{"compound": "monoclinic HfO2", "space_group": "P21/c", "system": "defect pair of a Zr-on-Hf substitution and an Y-on-Hf substitution, q = +1, S = 1, approximate C1 symmetry", "method": "DFT-HSE06", "total spin population on the Hf atoms [electrons]": -0.06, "total spin population on the O atoms [electrons]": 2.07, "total spin population on the Y atoms [electrons]": -0.01, "total spin population on the Zr atoms [electrons]": 0.00}